* gaseous Te(NEt2)(OH), name: (diethylamido)(hydroxo)tellurium: ωB97X-D3(BJ) Te-N distance 1.969 Å, Te-O distance 1.977 Å, N-Te-O angle 102 degrees